First-principles data

r²SCAN+U gives triclinic Cu₂V₃Sb(PO₄)₆ (space group P1) a principal EFG component Vzz at the Sb site of 2.65 ×10²¹ V/m², a Sb quadrupolar asymmetry parameter ηQ of 0.80, a magnitude of the Sb quadrupole coupling constant of 34.7 MHz and a frequency of the uppermost Sb NQR line of 9.50 MHz.
r2SCAN gives monoclinic NdRuSi₂ (space group P2₁/m) a wavelength of the reflectance dip of 460 nm and a dip reflectivity R_dip of 40 %.
r2SCAN gives monoclinic Ta₂CoIrSn₂ (space group Pm) a hole effective mass along the b axis of 0.98 m_e, a hole effective mass along a of 1.2 m_e and an effective mass of holes along c* of 2.5 m_e.
r2SCAN predicts that monoclinic RbPb₂IO₆ (space group P2₁/c) has an E_hull of 10 meV/atom, a cohesive energy (E_coh) of 3.51 eV per atom, a density of 7.15 g/cm3 and a spin-orbit-corrected formation energy per atom of -0.975 eV per atom.